DFT results

| formula | symmetry | functional | remark | highest Γ-point phonon frequency [cm-1] |
|---|---|---|---|---|
| Cd3Sb2S4Te2 | R-3m | rVV10 | without LO-TO splitting | 238 |